Relaxed structures from a DFT study of a Ga vacancy near the interface of Al2SiO5 on GaN(0001)

They can include metastable forms and reference structures, such as a clean host or a free molecule. Learned potentials proposed many of the starting structures, and made any amorphous part.

A periodic cell (Al30Ga74H4N75O76Si15, charge +2, net moment 1 μB), relaxed in r2SCAN:
274
Lattice="11.4785 0 0 -0.4415 11.47 0 0.5053 -0.5656 23.5528" pbc="T T T"
N 7.234 8.605 0.017
N 3.57 0.915 0.056
N 0.435 1.653 0.073
N 2.653 3.938 0.08
N 8.058 5.537 0.065
N 10.264 7.832 0.083
N 0.984 10.129 0.064
N 9.36 10.858 0.108
Ga 8.445 0.727 0.508
Ga 5.372 1.466 0.515
N 4.919 6.265 0.521
Ga 3.553 7.567 0.52
Ga 7.541 3.733 0.574
Ga 4.447 4.421 0.585
Ga 1.392 5.284 0.633
Ga 9.851 5.994 0.645
Ga 6.729 6.839 0.578
Ga 5.861 9.817 0.597
Ga 2.799 10.56 0.624
Ga 2.209 2.169 0.702
Ga 10.66 3.001 0.655
Ga 0.563 8.327 0.673
Ga -0.352 11.37 0.735
Ga 8.914 9.069 0.754
N 8.453 0.693 2.501
N 5.395 1.419 2.505
N 2.258 2.168 2.628
N 10.661 2.975 2.607
N 7.57 3.777 2.571
N 4.448 4.407 2.606
N 1.39 5.285 2.59
N 9.775 6.037 2.621
Ga 4.895 6.271 2.56
N 6.732 6.813 2.595
N 3.524 7.607 2.574
N 0.532 8.33 2.603
N 5.857 9.831 2.588
N 2.75 10.613 2.582
N 8.901 9.083 2.689
N -0.37 11.361 2.654
Ga 6.711 0.158 3.19
Ga 3.629 0.921 3.208
Ga 8.881 2.481 3.191
Ga 5.813 3.208 3.187
Ga 2.69 3.971 3.214
Ga 11.104 4.761 3.228
Ga 4.066 9.332 3.202
Ga 0.991 10.109 3.249
Ga 9.325 10.891 3.24
Ga 0.494 1.687 3.26
Ga 7.984 5.573 3.257
Ga 1.836 7.048 3.252
Ga 10.26 7.819 3.252
Ga 7.137 8.515 3.29
N 5.808 3.259 5.145
N 6.727 0.107 5.156
N 3.637 0.917 5.168
N 0.504 1.692 5.207
N 8.866 2.53 5.154
N 2.68 3.968 5.166
N 11.08 4.774 5.176
N 1.848 7.035 5.192
N 10.316 7.852 5.194
N 4.094 9.28 5.162
N 1.003 10.127 5.198
N 9.334 10.877 5.19
N 7.919 5.805 5.322
N 7.21 8.291 5.338
Ga 11.567 -0.098 5.848
Ga 8.471 0.707 5.814
Ga 5.396 1.428 5.794
Ga 2.288 2.175 5.83
Ga 10.658 2.984 5.808
Ga 7.535 3.816 5.814
Ga 4.434 4.483 5.771
Ga 1.385 5.258 5.816
Ga 9.833 6.108 5.833
Ga 3.608 7.518 5.8
Ga 5.833 9.77 5.835
Ga 2.77 10.603 5.839
N 6.878 6.858 5.853
Ga 0.583 8.361 5.858
Ga 8.982 9.074 5.851
N 6.849 6.838 7.409
N 5.404 1.462 7.728
N 10.71 2.982 7.749
N 7.618 3.753 7.735
N 4.528 4.515 7.699
N 1.455 5.274 7.749
N 3.683 7.56 7.723
N 11.595 -0.091 7.807
N 8.517 0.698 7.753
N 2.324 2.203 7.788
N 9.896 6.062 7.752
N 0.614 8.367 7.801
N 8.999 9.115 7.779
N 5.853 9.864 7.755
N 2.777 10.613 7.793
Ga 8.116 5.547 8.263
Ga 5.004 6.287 8.299
Ga 7.218 8.603 8.308
Ga 6.741 0.203 8.355
Ga 3.661 0.923 8.424
Ga 0.539 1.702 8.412
Ga 8.955 2.481 8.392
Ga 5.843 3.246 8.365
Ga 2.765 4.006 8.398
Ga 11.182 4.753 8.385
Ga 1.915 7.049 8.403
Ga 10.33 7.842 8.414
Ga 4.094 9.331 8.439
Ga 1.02 10.148 8.502
Ga 9.382 10.892 8.453
N 8.086 5.569 10.185
N 7.163 8.552 10.232
N 6.731 0.226 10.269
N 8.962 2.497 10.342
N 5.831 3.267 10.296
N 11.185 4.755 10.32
N 4.988 6.267 10.266
N 1.923 7.054 10.322
N 10.341 7.825 10.34
N 3.659 0.918 10.383
N 0.519 1.694 10.368
N 2.762 4.01 10.352
N 4.088 9.3 10.38
N 9.327 10.86 10.419
N 1.005 10.176 10.509
Ga 7.612 3.809 10.838
Ga 5.424 1.467 10.94
Ga 2.306 2.208 10.891
Ga 9.848 6.045 10.854
Ga 6.741 6.786 10.876
Ga 5.872 9.875 10.874
Ga 8.456 0.716 10.979
Ga 10.713 3.006 10.995
Ga 4.526 4.521 11.015
Ga 1.452 5.3 10.968
Ga 0.622 8.326 10.974
Ga 8.917 9.02 11.004
Ga 11.505 -0.062 11.073
Ga 3.677 7.514 11.083
Ga 2.842 10.599 11.139
H 8.909 8.64 12.48
O 6.069 10.296 12.585
O 2.254 2.083 12.749
O 7.578 3.844 12.683
O 9.793 5.669 12.688
O 6.84 6.415 12.655
O 8.368 1.086 12.836
O 5.479 1.815 12.793
O 1.182 5.474 12.849
O 1.03 8.191 12.781
O 11.097 0.375 12.912
O 11.119 3.159 12.889
O 4.185 4.172 12.871
O 3.599 7.041 12.85
O 3.343 10.493 12.902
Al 7.135 2.271 13.401
Al 0.631 1.777 13.521
Al 11.146 4.838 13.486
Al 8.195 5.441 13.5
Al 3.889 2.246 13.587
Al 2.154 6.694 13.759
Al 9.517 0.185 13.906
O 8.149 10.099 14.049
Si 6.461 10.073 14.097
Si 0.573 8.844 14.201
Al 6.36 7.057 14.271
Si 4.28 4.788 14.402
O 10.504 8.902 14.443
O 1.347 10.238 14.441
Si 2.886 10.83 14.398
O 8.139 7.045 14.591
O 5.938 8.654 14.641
O 3.483 0.933 14.685
O 5.562 5.614 14.823
O 8.751 4.484 14.869
Al 8.852 8.636 14.859
O 2.935 5.514 15.044
O 6.457 -0.275 15.138
O 7.166 2.372 15.074
O 4.106 3.274 15.094
O 1.165 7.56 15.096
O 0.793 1.704 15.189
O 11.195 5.251 15.257
O 9.735 0.745 15.491
O 3.553 10.29 15.853
Si 9.765 4.756 16.019
Al 0.096 6.763 16.435
O 8.646 9.182 16.455
Al 5.611 -0.365 16.64
Al 1.046 0.829 16.593
Si 6.691 2.428 16.553
Al 3.629 2.364 16.663
O 5.315 1.526 16.817
O 10.086 3.377 16.866
O 1.716 3.519 16.924
Al 2.734 5.024 16.885
O 9.707 6.118 16.945
O 0.75 10.579 16.891
Al 9.484 1.367 17.03
O 6.607 3.894 17.17
O 2.681 0.986 17.304
O 1.46 6.176 17.41
O 11.157 8.147 17.428
Al 2.65 10.649 17.401
O 3.89 6.646 17.532
O 7.767 1.622 17.554
O 6.749 6.829 17.555
Al 11.692 3.257 17.713
O 3.968 3.875 17.675
Si 8.149 9.702 17.847
O 6.545 10.166 17.763
O 11.294 1.402 17.904
Si 0.39 9.426 17.992
O 9.368 -0.286 18.242
Al 8.439 6.762 18.168
O 2.029 9.06 18.204
O 4.212 10.825 18.215
Si 5.333 6.959 18.28
Al 2.439 7.324 18.397
Al 5.515 4.058 18.489
O 8.402 8.442 18.86
O 4.992 8.289 19.144
O 11.299 4.136 19.169
Al 5.429 10.038 19.188
O 11.247 10.2 19.235
Al 10.741 0.15 19.267
O 8.777 5.333 19.262
O 5.396 5.633 19.336
Al 7.508 1.791 19.408
O 9.15 2.571 19.464
O 6.159 2.901 19.65
Si 9.737 4.123 19.655
O 7.103 0.145 20.031
O 2.192 6.924 20.016
O 10.651 0.908 20.921
O 5.368 9.979 21.047
Al 5.634 5.954 21.065
O 1.748 -0.374 21.33
O 1.377 2.558 21.314
O 10.101 3.861 21.294
O 2.346 4.698 21.309
O 9.406 7.259 21.307
O 6.362 7.503 21.315
O 8.055 9.856 21.347
O 7.633 2.123 21.354
O 4.562 2.464 21.432
O 2.923 9.01 21.399
Al 9.412 2.179 21.536
Si 6.149 2.939 21.533
O 0.362 6.05 21.474
Si 2.403 6.328 21.488
O 0.232 8.644 21.469
Si 6.755 10.785 21.478
Al 0.453 4.227 21.56
O 6.362 4.54 21.639
O 4.088 6.64 21.594
Al 4.598 8.448 21.611
Al 7.956 8.136 21.653
Al 0.8 0.977 21.767
Al 3.027 3.155 21.783
Si 1.516 9.589 21.839
Si 10.887 7.307 21.875
H 4.03 0.363 22.588
H 8.584 4.981 22.597
H 9.864 10.208 22.642
N 7.166 -0.361 23.262
N 9.435 1.94 23.444
N 6.286 2.667 23.448
N 2.287 6.516 23.372
N 11.665 4.171 23.52
N 4.631 8.75 23.531

A periodic cell (Al30Ga74H4N75O76Si15, charge +1), relaxed in r2SCAN:
274
Lattice="11.4785 0 0 -0.4415 11.47 0 0.5053 -0.5656 23.5528" pbc="T T T"
N 7.228 8.602 0.029
N 3.567 0.912 0.06
N 0.431 1.651 0.075
N 2.647 3.935 0.077
N 8.052 5.54 0.072
N 10.26 7.832 0.084
N 0.982 10.128 0.065
N 9.355 10.856 0.111
Ga 8.44 0.726 0.518
Ga 5.368 1.469 0.527
N 4.914 6.264 0.52
Ga 3.548 7.565 0.541
Ga 7.534 3.735 0.585
Ga 4.441 4.423 0.595
Ga 1.39 5.283 0.642
Ga 6.719 6.836 0.602
Ga 5.854 9.814 0.613
Ga 2.797 10.558 0.638
Ga 2.207 2.17 0.711
Ga 10.656 2.999 0.664
Ga 9.845 5.994 0.655
Ga 0.561 8.323 0.679
Ga -0.355 11.368 0.742
Ga 8.911 9.068 0.764
N 8.447 0.693 2.505
N 5.392 1.424 2.51
N 2.255 2.164 2.63
N 10.656 2.974 2.61
N 7.564 3.78 2.573
N 4.437 4.398 2.59
N 1.386 5.283 2.589
N 9.772 6.039 2.624
Ga 4.88 6.264 2.6
N 6.721 6.813 2.61
N 3.51 7.605 2.562
N 0.528 8.33 2.603
N 5.852 9.831 2.595
N 2.751 10.607 2.589
N 8.898 9.083 2.693
N -0.372 11.36 2.657
Ga 6.702 0.16 3.203
Ga 3.627 0.917 3.22
Ga 8.873 2.483 3.201
Ga 5.802 3.219 3.211
Ga 2.686 3.968 3.238
Ga 11.103 4.761 3.235
Ga 4.061 9.318 3.228
Ga 9.323 10.892 3.249
Ga 0.493 1.686 3.271
Ga 7.982 5.576 3.273
Ga 1.83 7.046 3.274
Ga 10.26 7.82 3.264
Ga 7.134 8.517 3.307
Ga 0.991 10.106 3.259
N 6.714 0.119 5.163
N 3.637 0.901 5.173
N 0.504 1.691 5.213
N 8.857 2.532 5.159
N 5.779 3.312 5.154
N 2.678 3.961 5.173
N 11.072 4.769 5.177
N 1.839 7.034 5.198
N 10.321 7.859 5.201
N 4.096 9.219 5.172
N 1.006 10.125 5.201
N 9.336 10.886 5.195
N 7.94 5.813 5.326
N 7.23 8.309 5.342
Ga 4.431 4.732 5.71
Ga 3.73 7.31 5.734
Ga 11.575 -0.096 5.85
Ga 8.462 0.709 5.814
Ga 5.382 1.476 5.79
Ga 2.303 2.188 5.827
Ga 10.656 2.982 5.809
Ga 7.516 3.827 5.812
Ga 1.389 5.255 5.807
Ga 9.843 6.112 5.836
Ga 5.817 9.766 5.834
Ga 2.791 10.563 5.834
N 6.902 6.87 5.853
Ga 0.607 8.349 5.858
Ga 8.991 9.082 5.855
N 6.865 6.846 7.411
N 5.405 1.468 7.728
N 7.619 3.758 7.736
N 4.529 4.521 7.696
N 1.456 5.273 7.748
N 3.688 7.557 7.713
N 11.597 -0.089 7.811
N 8.517 0.7 7.756
N 2.325 2.201 7.79
N 10.71 2.983 7.752
N 9.901 6.064 7.758
N 0.617 8.368 7.806
N 9.005 9.119 7.785
N 5.855 9.866 7.757
N 2.781 10.61 7.792
Ga 6.735 0.204 8.347
Ga 5.827 3.261 8.347
Ga 8.118 5.552 8.259
Ga 4.992 6.285 8.299
Ga 7.22 8.604 8.303
Ga 3.663 0.922 8.411
Ga 0.544 1.705 8.406
Ga 8.951 2.486 8.385
Ga 2.783 4.01 8.376
Ga 11.19 4.755 8.38
Ga 1.936 7.053 8.383
Ga 10.337 7.845 8.412
Ga 4.089 9.31 8.421
Ga 9.383 10.896 8.45
Ga 1.026 10.148 8.493
N 8.089 5.571 10.186
N 7.167 8.555 10.232
N 6.732 0.228 10.268
N 8.963 2.5 10.341
N 5.835 3.268 10.291
N 2.763 4.01 10.347
N 11.187 4.756 10.321
N 4.993 6.27 10.278
N 1.928 7.055 10.318
N 10.345 7.827 10.343
N 3.661 0.921 10.378
N 0.521 1.696 10.369
N 4.089 9.302 10.377
N 9.329 10.863 10.421
N 1.009 10.178 10.509
Ga 7.611 3.811 10.829
Ga 9.851 6.046 10.848
Ga 5.425 1.473 10.928
Ga 2.31 2.211 10.881
Ga 6.743 6.789 10.873
Ga 5.871 9.876 10.863
Ga 8.457 0.719 10.969
Ga 10.715 3.008 10.988
Ga 4.527 4.521 11.001
Ga 1.458 5.302 10.953
Ga 0.63 8.327 10.964
Ga 8.919 9.021 11.001
Ga 11.508 -0.061 11.066
Ga 3.681 7.516 11.079
Ga 2.848 10.604 11.127
H 8.913 8.641 12.479
O 6.06 10.278 12.583
O 2.258 2.083 12.747
O 7.582 3.847 12.68
O 9.797 5.672 12.688
O 6.849 6.423 12.657
O 8.366 1.088 12.832
O 5.479 1.818 12.79
O 1.189 5.479 12.843
O 1.039 8.197 12.78
O 11.099 0.377 12.91
O 11.122 3.162 12.89
O 4.187 4.177 12.868
O 3.605 7.054 12.856
O 3.342 10.534 12.901
Al 7.135 2.275 13.394
Al 0.634 1.778 13.514
Al 11.155 4.843 13.475
Al 8.198 5.443 13.492
Al 3.892 2.256 13.577
Al 2.155 6.701 13.75
Al 9.519 0.192 13.898
O 8.151 10.106 14.039
Si 6.463 10.074 14.092
Si 0.58 8.852 14.197
Al 6.368 7.062 14.27
Si 4.282 4.798 14.394
O 10.512 8.916 14.439
O 1.356 10.244 14.445
Si 2.889 10.85 14.399
O 8.148 7.052 14.592
O 3.487 0.954 14.704
O 5.949 8.657 14.654
O 5.56 5.625 14.823
Al 8.858 8.645 14.848
O 8.734 4.494 14.875
O 2.933 5.516 15.041
O 6.459 -0.274 15.133
O 7.168 2.373 15.069
O 4.116 3.283 15.089
O 1.165 7.564 15.094
O 0.795 1.693 15.183
O 11.189 5.254 15.249
O 9.731 0.747 15.487
O 3.558 10.3 15.851
Si 9.761 4.758 16.013
Al 0.098 6.763 16.43
O 8.656 9.201 16.442
Si 6.695 2.427 16.549
Al 5.62 -0.372 16.637
Al 1.05 0.834 16.595
Al 3.644 2.345 16.636
O 5.323 1.518 16.812
O 10.08 3.375 16.855
O 1.697 3.524 16.911
Al 2.728 5.014 16.877
O 9.711 6.116 16.948
O 0.756 10.583 16.893
Al 9.484 1.37 17.025
O 6.6 3.89 17.168
O 2.685 0.988 17.308
O 1.461 6.176 17.405
O 11.16 8.149 17.423
Al 2.655 10.65 17.402
O 3.89 6.638 17.533
O 7.768 1.62 17.551
O 6.751 6.819 17.555
Al 11.682 3.26 17.707
O 3.96 3.859 17.665
Si 8.154 9.704 17.837
O 6.549 10.165 17.757
O 11.293 1.404 17.901
Si 0.394 9.426 17.99
O 9.368 -0.284 18.241
Al 8.441 6.756 18.169
O 2.032 9.057 18.201
O 4.218 10.822 18.214
Si 5.335 6.951 18.279
Al 2.44 7.319 18.397
Al 5.504 4.047 18.488
O 8.409 8.441 18.843
O 4.999 8.288 19.131
O 11.289 4.139 19.159
Al 5.436 10.037 19.189
O 11.246 10.201 19.23
Al 10.74 0.152 19.267
O 8.774 5.33 19.264
O 5.394 5.625 19.335
Al 7.505 1.785 19.41
O 9.146 2.568 19.456
O 6.154 2.891 19.643
Si 9.733 4.119 19.655
O 7.098 0.135 20.028
O 2.182 6.92 20.016
O 10.648 0.906 20.921
O 5.362 9.973 21.047
Al 5.634 5.95 21.069
O 1.741 -0.377 21.329
O 7.631 2.115 21.348
O 1.371 2.557 21.315
O 10.098 3.854 21.292
O 2.339 4.697 21.307
O 9.399 7.264 21.307
O 6.36 7.501 21.314
O 8.046 9.848 21.347
O 4.558 2.47 21.427
O 2.918 9.007 21.396
Al 9.409 2.175 21.546
Si 6.147 2.936 21.541
O 0.346 6.045 21.471
Si 2.405 6.327 21.49
O 0.23 8.641 21.469
Si 6.749 10.78 21.484
Al 0.447 4.228 21.576
O 6.374 4.536 21.627
O 4.087 6.638 21.582
Al 4.593 8.446 21.625
Al 7.949 8.132 21.675
Al 0.797 0.975 21.773
Al 3.021 3.155 21.786
Si 1.513 9.586 21.844
Si 10.881 7.306 21.879
H 4.029 0.357 22.592
H 8.572 4.987 22.605
H 9.86 10.206 22.645
N 7.161 -0.361 23.263
N 9.429 1.939 23.448
N 6.282 2.668 23.442
N 2.284 6.516 23.365
N 11.659 4.17 23.524
N 4.627 8.748 23.533

A periodic cell (Al30Ga74H4N75O76Si15, charge -3), relaxed in r2SCAN:
274
Lattice="11.4785 0 0 -0.4415 11.47 0 0.5053 -0.5656 23.5528" pbc="T T T"
N 3.593 0.917 0.03
N 10.286 7.838 0.045
N 7.24 8.598 0.03
N 0.999 10.126 0.035
N 0.474 1.654 0.064
N 2.7 3.955 0.081
N 8.083 5.542 0.058
N 9.386 10.864 0.073
Ga 8.463 0.709 0.535
Ga 5.392 1.49 0.512
Ga 7.575 3.733 0.575
Ga 4.519 4.512 0.594
Ga 9.876 6 0.63
Ga 3.649 7.527 0.569
Ga 5.852 9.816 0.588
Ga 2.823 10.548 0.616
Ga 2.253 2.188 0.71
Ga 10.697 2.995 0.685
Ga 1.423 5.286 0.656
Ga 6.705 6.815 0.654
Ga 0.586 8.318 0.669
Ga 8.937 9.068 0.736
Ga -0.33 11.368 0.737
N 8.478 0.673 2.494
N 5.404 1.436 2.476
N 7.601 3.725 2.504
N 4.525 4.484 2.529
N 3.623 7.564 2.518
N 5.846 9.874 2.517
N 2.299 2.189 2.622
N 10.697 2.976 2.611
N 1.442 5.29 2.589
N 9.845 6.037 2.554
N 6.733 6.8 2.57
N 0.575 8.325 2.59
N 8.963 9.085 2.625
N 2.761 10.615 2.56
N -0.34 11.372 2.642
Ga 6.718 0.164 3.2
Ga 3.654 0.921 3.213
Ga 8.906 2.467 3.209
Ga 5.843 3.229 3.18
Ga 2.779 4.002 3.229
Ga 4.972 6.285 3.246
Ga 10.277 7.806 3.25
Ga 4.094 9.329 3.198
Ga 0.535 1.695 3.275
Ga 11.145 4.775 3.251
Ga 8.045 5.53 3.258
Ga 1.91 7.059 3.265
Ga 7.16 8.562 3.289
Ga 1.009 10.105 3.256
Ga 9.351 10.868 3.259
N 6.703 0.206 5.147
N 8.938 2.413 5.149
N 5.84 3.227 5.125
N 8.198 5.387 5.094
N 4.788 6.246 5.083
N 7.198 8.756 5.123
N 4.071 9.357 5.149
N 3.634 0.924 5.167
N 0.548 1.688 5.212
N 2.754 3.955 5.172
N 11.201 4.752 5.181
N 1.852 7.082 5.197
N 10.277 7.827 5.186
N 0.998 10.121 5.198
N 9.404 10.885 5.19
Ga 11.581 -0.093 5.84
Ga 8.486 0.654 5.79
Ga 5.4 1.471 5.783
Ga 2.317 2.205 5.818
Ga 10.685 2.984 5.781
Ga 7.613 3.768 5.754
Ga 4.551 4.556 5.766
Ga 1.474 5.275 5.795
Ga 9.795 6.024 5.769
Ga 3.695 7.545 5.793
Ga 0.546 8.335 5.836
Ga 8.886 9.063 5.795
Ga 5.858 9.826 5.79
Ga 2.771 10.607 5.826
N 5.383 1.467 7.74
N 10.705 2.975 7.746
N 7.608 3.72 7.726
N 4.505 4.504 7.736
N 9.848 6.037 7.729
N 11.576 -0.096 7.815
N 8.503 0.678 7.754
N 2.308 2.198 7.797
N 1.451 5.277 7.759
N 3.636 7.573 7.755
N 0.568 8.359 7.801
N 8.942 9.095 7.767
N 5.824 9.88 7.762
N 2.752 10.614 7.802
N 6.699 6.806 7.982
Ga 6.718 0.192 8.338
Ga 5.832 3.261 8.349
Ga 11.158 4.766 8.343
Ga 8.029 5.559 8.251
Ga 7.152 8.558 8.339
Ga 3.649 0.921 8.407
Ga 0.526 1.697 8.392
Ga 8.935 2.474 8.355
Ga 2.769 4.006 8.383
Ga 4.969 6.293 8.362
Ga 1.901 7.064 8.39
Ga 10.266 7.819 8.36
Ga 4.087 9.32 8.427
Ga 9.35 10.855 8.421
Ga 0.996 10.133 8.472
N 8.114 5.519 10.24
N 6.717 0.237 10.274
N 8.96 2.484 10.336
N 5.821 3.265 10.315
N 11.187 4.751 10.317
N 1.902 7.062 10.345
N 10.315 7.811 10.314
N 3.643 0.914 10.393
N 0.51 1.69 10.373
N 2.746 3.996 10.368
N 4.908 6.254 10.386
N 7.17 8.611 10.352
N 4.081 9.303 10.4
N 9.321 10.864 10.418
N 0.986 10.168 10.51
Ga 7.61 3.796 10.832
Ga 9.838 6.033 10.836
Ga 6.728 6.772 10.77
Ga 8.447 0.717 10.949
Ga 5.41 1.473 10.927
Ga 2.293 2.204 10.881
Ga 1.449 5.3 10.944
Ga 0.582 8.319 10.949
Ga 5.862 9.892 10.908
Ga 11.49 -0.065 11.044
Ga 10.702 3.008 10.96
Ga 4.508 4.512 11.028
Ga 8.923 9.021 11.024
Ga 3.656 7.522 11.123
Ga 2.826 10.591 11.11
H 9.147 8.712 12.512
O 6.847 6.421 12.619
O 5.96 10.417 12.623
O 7.572 3.836 12.695
O 9.807 5.691 12.709
O 8.345 1.103 12.837
O 5.445 1.829 12.804
O 2.231 2.092 12.758
O 0.947 8.187 12.788
O 11.082 0.377 12.921
O 11.101 3.166 12.896
O 4.142 4.167 12.919
O 1.204 5.465 12.869
O 3.572 7.126 12.932
O 3.282 10.467 12.9
Al 7.103 2.277 13.395
Al 0.61 1.784 13.508
Al 11.154 4.847 13.467
Al 8.182 5.449 13.457
Al 3.864 2.264 13.598
Al 2.141 6.694 13.787
Al 9.495 0.203 13.883
O 8.119 10.115 13.999
Si 6.43 10.104 14.089
Al 6.336 7.062 14.199
Si 0.543 8.842 14.209
Si 4.267 4.788 14.437
Si 2.861 10.825 14.389
O 10.492 8.914 14.538
O 1.32 10.234 14.462
O 8.11 7.064 14.583
O 5.928 8.663 14.595
O 3.457 0.925 14.672
O 5.55 5.631 14.821
Al 8.814 8.654 14.824
O 8.699 4.518 14.875
O 7.084 2.406 15.072
O 4.086 3.277 15.141
O 2.942 5.533 15.106
O 1.149 7.562 15.113
O 6.469 -0.281 15.187
O 0.772 1.713 15.188
O 11.18 5.254 15.254
O 9.708 0.751 15.48
O 3.536 10.292 15.855
Si 9.74 4.767 15.999
Al 0.085 6.756 16.444
O 8.593 9.251 16.403
Al 1.03 0.787 16.558
Si 6.633 2.435 16.563
Al 5.596 -0.361 16.665
Al 3.579 2.404 16.725
O 5.263 1.524 16.832
O 10.092 3.358 16.788
O 1.778 3.512 16.912
O 9.689 6.112 16.949
O 0.742 10.549 16.885
Al 9.459 1.403 17.014
Al 2.781 5.054 16.954
O 6.573 3.887 17.212
O 2.651 0.97 17.303
O 1.456 6.178 17.424
O 11.145 8.13 17.45
Al 2.64 10.636 17.405
O 7.724 1.581 17.501
Al 11.709 3.231 17.625
O 3.881 6.604 17.685
O 6.712 6.772 17.734
O 3.979 3.875 17.759
Si 8.132 9.706 17.826
O 6.517 10.135 17.772
O 11.3 1.387 17.857
Si 0.376 9.414 18.001
O 9.345 -0.276 18.239
Al 8.43 6.724 18.232
O 2.014 9.052 18.216
O 4.194 10.812 18.229
Si 5.317 6.888 18.517
Al 2.407 7.315 18.463
Al 5.538 4.066 18.598
O 8.443 8.441 18.802
O 11.312 4.101 19.069
Al 10.728 0.172 19.25
O 4.956 8.301 19.242
Al 5.429 10.055 19.224
O 11.222 10.213 19.216
O 9.181 2.522 19.302
O 8.833 5.286 19.258
Al 7.549 1.727 19.377
O 5.368 5.575 19.538
O 6.2 2.804 19.624
Si 9.775 4.05 19.606
O 7.077 0.091 19.981
O 2.059 6.941 20.063
O 10.679 0.903 20.906
O 5.35 10.008 21.075
O 10.145 3.753 21.229
O 1.736 -0.388 21.293
O 7.716 2.018 21.299
O 1.424 2.553 21.3
O 2.327 4.716 21.305
O 9.387 7.314 21.273
O 6.357 7.494 21.321
O 2.931 9.042 21.344
O 8.037 9.844 21.315
O 4.616 2.628 21.394
O 0.231 5.986 21.439
O 0.247 8.621 21.434
Si 6.255 2.939 21.517
O 6.709 4.481 21.47
Al 5.679 5.874 21.53
Si 2.443 6.342 21.507
O 4.063 6.678 21.482
Si 6.755 10.79 21.484
Al 9.459 2.12 21.606
Al 0.463 4.219 21.602
Al 4.606 8.434 21.559
Al 7.93 8.132 21.705
Al 0.838 0.979 21.77
Al 3.055 3.198 21.8
Si 1.521 9.577 21.821
Si 10.868 7.297 21.851
H 4.046 0.348 22.563
H 8.542 4.992 22.592
H 9.893 10.227 22.607
N 7.186 -0.341 23.241
N 6.326 2.682 23.388
N 2.316 6.513 23.355
N 9.478 1.919 23.46
N 11.696 4.155 23.514
N 5.481 5.711 23.509
N 4.631 8.731 23.488
